1. amorphous oxide with a metal composition of In:Ga:Zn = 2:3:1, O atom (bonded to 1 In and 2 Ga; 2.49 Å from the defect) at an O vacancy holding one H (charge -1; as H on metal; the missing O was bonded to 2 In and 1 Ga; nearest metals In at 1.6 Å, Ga at 2.4 Å, In at 2.4 Å, Ga at 2.8 Å and Zn at 3.1 Å): HSE06 on r²SCAN geometries (remark: such values missed their lab check; a learned potential made the glass; metals trap two of the electrons, and in HSE06 such forms are almost never as stable as charge +1) ¹⁷O QCC (C_Q) 5.13 MHz
2. underdense amorphous InGaZnO4 of density 5.53 g/cm³, O atom (of a hydroxyl; neighbours In at 2.15 Å (which has 6 O), In at 2.19 Å (6 O), In at 2.48 Å (6 O); H at 0.964 Å; 0.96 Å from the defect) at interstitial H (charge +1; as a hydroxyl; nearest metals In at 2.6 Å, Zn at 2.7 Å, In at 2.8 Å, Ga at 3.0 Å and In at 3.1 Å), spectral broadening 1 eV, measured ZnO peak used as the energy calibration standard: r²SCAN with half a core hole (remark: such values missed their lab check; a learned potential made the glass) O K-edge XANES onset energy at σ = 0.25 Mb 533.47 eV, absorption-weighted mean photon energy ⟨E⟩ at the O K edge from 528 to 548 eV 540.13 eV, O K-edge NEXAFS peak position (1st of 3) 535.2 eV, O K-edge photoabsorption peak location (no. 2 of 3) 541.4 eV, position of the 3rd of 3 oxygen K-edge X-ray absorption peaks 545.9 eV